Task: estimate the HSE06 result for a V_O complex with 2 N replacing 2 neighboring O, near the a-HfO2/a-InGa3Zn2O8 interface (0.7 Å deep in a-InGa3Zn2O8, measured from interface 1) (remark: one site in one model).
Answer: net spin magnetic moment in charge state -1 1 Bohr magnetons and maximum on-site spin moment from Hirshfeld partitioning, on Ga, charge state -1 0.27 Bohr magnetons

Task: estimate the HSE06 result for a regular Si-Si bond with added 2 H near the interface of nitrided SiO2 on Si(001) (at a depth of 1.2 Å in the Si from interface 1) (remark: one site in one model).
Answer: net spin magnetic moment in charge state 0 0.00 Bohr magnetons

Q: What does HSE06 give for Sc_Mo in free-standing monolayer 2H-MoSe2 (remark: such sites, shapes and spins missed their lab check)?
A: The total spin magnetisation (q = -2) is 1 Bohr magnetons, the d(Sc–Se) to the nearest neighbour at q = -2 is 2.59 Å and the Bader charge of the Sc atom in charge state -2 is 1.66 e.

Task: estimate the HSE06 result for a Si dangling bond (backed by two Si and one O) with B in place of the Si near the interface of HfO2 on Si(001) (in the silicon, 0.5 Å away from interface 1 with HfO2, top (001) face) (remark: one site in one model).
Answer: net spin magnetic moment in charge state 0 0.00 Bohr magnetons, minimum bond length at the B atom (B–O bond), charge state 0 1.36 Å and net atomic charge on the B atom from IAO population analysis, charge state 0 0.04 e

Task: estimate the HSE06 result for Pd on Mo's site in free-standing monolayer 2H-MoTe2 (remark: may be a broken-symmetry spin state; such sites, shapes and spins missed their lab check).
Answer: total spin magnetisation (q = -1) 1 Bohr magnetons and total spin magnetisation (q = -2) 0.0 Bohr magnetons

Q: What does HSE06 give for V_O defect in the interface region of a-Al2O3 on a-In3GaZn2O8 (at a depth of 5.2 Å in amorphous In3GaZn2O8 from interface 2, with 2 In and 2 Zn nearest neighbors) (remark: one site in one model)?
A: The net spin magnetic moment in charge state 0 is 0.00 Bohr magnetons and the smallest Zn-Zn interatomic distance across the vacant site (charge state 0) is 2.44 Å.

Task: estimate the HSE06 result for a Ga dangling bond (backed by three N) with added H near the interface of SiO2 on GaN(1-100) (GaN side of interface 1, d = 0.6 Å) (remark: one site in one model; the passivant doesn't stay bonded at the defect; the defect moves or rebonds away from this site).
Answer: net spin magnetic moment in charge state +2 0.00 Bohr magnetons

Task: estimate the HSE06 result for Ti adatom on a freestanding 2H-WTe2 monolayer (remark: the same atoms are lower as another defect; such sites, shapes and spins missed their lab check).
Answer: total spin magnetisation (q = +2) 2 Bohr magnetons, d(Ti–Te) to the nearest neighbour at q = +2 2.72 Å, Ti height above the top atomic layer in charge state +2 1.66 Å, Bader charge of the Ti atom in charge state +2 1.24 e, total spin magnetisation (q = +1) 3 Bohr magnetons and d(Ti–Te) to the nearest neighbour at q = +1 2.82 Å

Task: estimate the HSE06 result for an adatom of Al on free-standing monolayer 1T-ZrSe2 (remark: such sites, shapes and spins missed their lab check).
Answer: total spin magnetisation (q = +2) 1 Bohr magnetons, d(Al–Se) to the nearest neighbour at q = +2 2.43 Å, Al height above the top atomic layer in charge state +2 1.15 Å, Bader charge of the Al atom in charge state +2 1.64 e, total spin magnetisation (q = +1) 0.0 Bohr magnetons and d(Al–Se) to the nearest neighbour at q = +1 2.73 Å

Task: estimate the HSE06 result for O vacancy with 2 added H atoms near the amorphous Al2O3/amorphous InGaZnO4 interface (1.5 Å deep in a-InGaZnO4, measured from interface 1) (remark: one site in one model; the passivant doesn't stay bonded at the defect).
Answer: net spin magnetic moment in charge state +3 1 Bohr magnetons and maximum on-site spin moment from Hirshfeld partitioning, on Ga, charge state +3 0.35 Bohr magnetons

Q: What does HSE06 give for Sb adatom on a freestanding 2H-WS2 monolayer (remark: such sites, shapes and spins missed their lab check)?
A: The total spin magnetisation (q = +1) is 2 Bohr magnetons, the d(Sb–S) to the nearest neighbour at q = +1 is 2.49 Å, the Sb height above the top atomic layer in charge state +1 is 2.44 Å, the Bader charge of the Sb atom in charge state +1 is 0.65 e, the total spin magnetisation (q = 0) is 3 Bohr magnetons and the d(Sb–S) to the nearest neighbour at q = 0 is 4.11 Å.

Task: estimate the HSE06 result for interstitial H near the interface of SiO2 on the polar faces of 4H-SiC (4.7 Å into the 4H-SiC from interface 2, the C face, (000-1), of 4H-SiC against SiO2, bonded to 1 C + 1 Si at charge +1, bonded to 3 Si at charge -1) (remark: one site in one model).
Answer: net spin magnetic moment in charge state 0 1 Bohr magnetons, net atomic charge on the H atom from IAO population analysis, charge state 0 0.01 e and maximum on-site spin moment from Hirshfeld partitioning, on H, charge state 0 0.27 Bohr magnetons

Task: estimate the HSE06 result for interstitial H near the interfaces of the Si(110)/SiO2/HfO2 stack (5.2 Å into the amorphous HfO2 from interface 3, the second interface of SiO2 with HfO2, bonded to 1 O at charge +1, bonded to 2 Hf at charge -1) (remark: one site in one model; its depth differs with its charge).
Answer: net spin magnetic moment in charge state -1 0.00 Bohr magnetons, minimum bond length at the H atom (H–Hf bond), charge state -1 2.038 Å and net atomic charge on the H atom from IAO population analysis, charge state -1 -0.35 e

Q: What does HSE06 give for a Si dangling bond (backed by two N and one O) with added O near the interface of Si4O5N2 on Si(001) (1.9 Å deep in a-Si4O5N2, measured from interface 1) (remark: one site in one model; the passivant also bonds to other atoms)?
A: The net spin magnetic moment in charge state -1 is 0.00 Bohr magnetons, the minimum bond length at the O atom (O–Si bond), charge state -1 is 1.579 Å and the net atomic charge on the O atom from IAO population analysis, charge state -1 is -0.94 e.

Task: estimate the HSE06 result for free-standing InSe monolayer with Si at the In site (remark: a carrier spreads over the cell; such sites, shapes and spins missed their lab check).
Answer: total spin magnetisation (q = 0) 1 Bohr magnetons, d(Si–Se) to the nearest neighbour at q = 0 2.33 Å and Bader charge of the Si atom in charge state 0 1.39 e

Q: What does HSE06 give for an O vacancy near the interface of amorphous ZrO2 on amorphous Al2O3 (1.7 Å into the amorphous ZrO2 from interface 2, at a site bonded to 1 Al + 2 Zr) (remark: one site in one model)?
A: The net spin magnetic moment in charge state 0 is 0.00 Bohr magnetons and the shortest Al-Zr distance across the vacancy in charge state 0 is 3.03 Å.